compound & symmetry & theory & result \\
\hline
tetragonal Ca2 Cu2 Y1 & P4/mbm & r²SCAN & mean Ca Bader volume 15.9 Å^3; mean Y Bader volume 29.9 Å^3; mean Cu Bader volume 31.8 Å^3 \\
tetragonal Cu1 Mn1 S2 & I4̄2d & r²SCAN & mean Cu Bader volume 13.2 Å^3; mean Mn Bader volume 12.9 Å^3; mean S Bader volume 24.9 Å^3 \\
orthorhombic B24 Ca3 Y1 & Cmmm & r²SCAN & CIE 1976 lightness 57; CIELAB red-green coordinate a* -3; CIELAB b* (+ yellow, − blue) -8; chroma (C*ab) 9 \\
trigonal Br3 Cl1 H2 Y2 & P3m1 & r²SCAN+rVV10 & barycentre of the filled part of the Cl 3p band referenced to the valence band edge Ev -2.80 eV \\